r²SCAN+rVV10 predicts that the band of the antisymmetric C-H stretch of CH3 bonded to N (the lower in wavenumber of 2 such; 6 modes per cell) at the reacting site after the step Hf-O-H* + Hf(NMe2)4 → Hf-O-Hf(NMe2)3* + HNMe2 (earlier: HfCl4 binds at O-H and loses Cl as HCl, then H2O replaces the grafted group's Cl with OH, releasing HCl (three times)) on OH-terminated α-cristobalite SiO2(101) with 4.9 single Si-OH groups per nm² (cell covering 1.6 square nanometres) (remark: not checked against measurements; the product may have lower forms) has an absolute IR intensity A per cell (E-field perpendicular to the surface) of 69 km/mol.